Simulation summary

crystal & system & functional & remark & result \\
\hline
amorphous oxide with a metal composition of In:Ga:Zn = 5:1:3 & O atom (bonded to 3 In and 1 Zn; 3.68 Å from the defect) at an O vacancy holding two H (charge +2; as one H on metal and a hydroxyl; the missing O was bonded to 3 In and 1 Ga; nearest metals Ga at 1.8 Å, In at 2.3 Å, In at 2.3 Å, In at 2.3 Å and In at 3.5 Å) & r²SCAN & not checked against measurements; a learned potential made the glass; without the cell's charged background, about 0.2 eV higher per unit of positive charge; with the core hole its sign may differ & initial-state O 1s binding energy relative to the average for oxygen in the defect-free film 0.30 eV; O 1s binding energy shift without final-state effects, relative to the same atom in the absence of the defect 0.39 eV \\
single Ti adatom on Ti(0001) with the in-plane lattice compressed by 1.5% in both directions & - & PBEsol & - & nearest Ti neighbor distance at the minimum-energy binding site 2.20 angstrom; vertical distance above the outermost atom of the clean surface, at the minimum-energy site 1.80 angstrom; Hirshfeld spin moment (absolute value) of the adsorbed atom at its global-minimum adsorption site 1.12 μB \\
amorphous Si3N4 with 4.3 NH2 and 4.3 NH per nm² & reaction N-H* + Zr(NMe2)4 → N-Zr(NMe2)3* + HNMe2 (Zr(NMe2)4 = tetrakis(dimethylamido)zirconium), 1.16 nm² cell & ωB97M-V//r2SCAN+rVV10 & not checked against measurements; includes a surface proton's move; its edge-sharing tetrahedra may be unusually reactive; one patch of a glass that a learned potential made; the slab has a lower form & reaction energy before product desorption, relative to the separated reactants -1.17 eV; reaction energy including product desorption, relative to the separated reactants -0.46 eV; E(separated products) − E(separated reactants), with the surface annealed -1.25 eV; energy of desorption of the volatile product 0.71 eV \\
gas-phase dissociative electron attachment e⁻ + Si(iPr)F3 → SiF3⁻ + iPr & - & ωB97M-V//ωB97X-D3(BJ) & not checked against measurements & E$_{th}$ (thermochemical, 0 K) 1.52 eV \\